According to one-shot HSE06 on r2SCAN+rVV10 orbitals and geometries, a Pca2_1 HfO2 (111) slab in vacuum (5 cation layers) (polar axis c, with 2 × (O replaced by NH) on each face per 45 Å² cell) (remark: not checked against measurements; sensitive to the arrangement of H; the k-mesh can miss a band edge) has an ionisation energy of the positively polarised face of 5.39 eV, an IP on the negative side of the polarization of 6.88 eV, an electron affinity (positive polarization face) of 1.03 eV, a depth of the conduction band minimum below the vacuum level of the negative polar face of 2.52 eV and a calculated E_gap (counting any surface states) of 4.4 eV.